Compound & System & Method & Remark & Number of contacts per unit area between film O and electrode Ta atoms [per nm²] & d_min(O_film–Ta_electrode) [Å] & Average O(film)–Ta(electrode) contact distance [Å] & Number of contacts per unit area between film Zr and electrode Ta atoms [per nm²] & d_min(Zr_film–Ta_electrode) [Å] & Average Zr(film)–Ta(electrode) contact distance [Å] \\
\hline
(001)-oriented polar orthorhombic Hf0.5Zr0.5O2 (space group Pca2_1) between short-circuited titanium-terminated TiN(111) electrodes & 8 cation planes thick, ordered alloy, rock-salt TiN strained to fit the film, abrupt single-domain model, polarization counted from cubic fluorite, with Ta in place of the metal of the electrode's first plane at its top interface, polarized away from the top interface, at the interface that the polarization points away from & r2SCAN+rVV10 & not checked against measurements; the film became distorted at an interface & 22.7 & 2.09 & 2.19 & 13.9 & 2.89 & 3.52 \\